{"compound": "AlN(0001), with NH2 on three in four of the top Al atoms and NH3 on the rest, carrying the product of N-H* + MoF6 → N-MoF5* + HF", "system": "reaction MoF5* + H2 → MoHF4* + HF, 1.00 nm² cell", "method": "ωB97M-V//r2SCAN+rVV10", "remark": "not checked against measurements; a lower path may exist; the polar slab has an unscreened field; the precursor's own reaction is doubtful; the reference surface relaxed to a lower form", "energy barrier with respect to the adsorbed state [eV]": 1.54, "E_TS relative to the separated reactants [eV]": 1.44}
{"compound": "gas-phase dissociative ionization e⁻ + GaMe3(OMe2) → GaMe2(OMe2) + CH3⁺ + 2 e⁻", "method": "PBE0-D3(BJ)//ωB97X-D3(BJ)", "remark": "not checked against measurements", "0 K thermochemical threshold energy [eV]": 13.21}
{"compound": "InGaZnO4 with an amorphous structure", "system": "Ga atom (bonded to 4 O; 2.96 Å from the defect) at an O vacancy holding one H (charge -1; as H on metal; the missing O was bonded to 3 In and 1 Ga; nearest metals In at 1.6 Å, In at 1.8 Å, In at 2.2 Å, Zn at 3.5 Å and Ga at 3.6 Å)", "method": "r2SCAN", "remark": "not checked against measurements; a learned potential made the glass; metals trap two of the electrons, and in HSE06 such forms are almost never as stable as charge +1; without the cell's charged background, about 0.2 eV higher per unit of positive charge; with the core hole its sign may differ", "initial-state ΔBE(Ga 1s) vs. the Ga mean in the defect-free film [eV]": -0.28, "initial-state ΔBE(Ga 1s) vs. the same atom without the defect [eV]": -0.10}
{"compound": "t-HfO2:Pb (P42/nmc) with 9.38% Pb on the cation sublattice and 4.69% charge-compensating V_O on the O sublattice", "system": "stress-free, one quasi-random Hf29Pb3O61 cell", "method": "LDA", "remark": "not checked against measurements; the tetragonal cell is distorted, and is tetragonal only on average", "orientationally averaged ε_∞": 5.36}